{"compound": "BiIn24Al7N32", "space_group": "P1", "system": "(001) surface", "method": "r2SCAN", "surface energy per unit area [J/m2]": 1.39}
{"compound": "Zn12TiGe5O24", "space_group": "P1", "system": "(01-1) surface", "method": "r2SCAN", "surface energy per unit area [J/m2]": 1.09}
{"compound": "ScIn(PO4)2", "space_group": "C2/m", "system": "(112) surface", "method": "r2SCAN", "surface energy per unit area [J/m2]": 0.79}
{"compound": "Sc2Zr3Ge4", "space_group": "P4_12_12", "system": "(001) surface", "method": "r2SCAN", "surface energy per unit area [J/m2]": 1.61}
{"compound": "Zr5Sn3P", "space_group": "P63/mcm", "system": "(0001) surface", "method": "r2SCAN", "surface energy per unit area [J/m2]": 1.64}
{"compound": "LaAu4Zn6", "space_group": "P-6m2", "system": "(10-10) surface", "method": "r2SCAN", "surface energy per unit area [J/m2]": 1.05}
{"compound": "cubic antiperovskite Ca3SnO", "system": "(211) surface", "method": "r²SCAN+rVV10", "surface energy per unit area [J/m2]": 1.12}
{"compound": "bridgmanite (MgSiO3)", "system": "(111) surface", "method": "r2SCAN", "surface energy per unit area [J/m2]": 1.15}